DFT results

Calculations on AuAlSnSe4 (#82) with r2SCAN yield an electron effective mass of 0.17 m_e.
With vdW-DF-cx, we obtain for TaCu6Al5 (Cmmm) (+0.8% biaxial strain in the (001) plane) a density of states within about 0.4 eV of the Fermi level of 0.394 states/eV per atom.
Calculations on rhombohedral double perovskite Ba2BiTaO6 (external pressure of 6 GPa) with EV93 yield a median energy of the optical transitions of 7.106 eV.
Calculations on ordered Ga0.5Al0.5P0.5As0.5 (#25) with SCAN yield a volume of 22 Å³/atom.